Simulation summary

HSE06 gives Ba2TiS2Se2 (I4/mmm, No. 139) a computed minimum direct energy gap of 0.507 eV.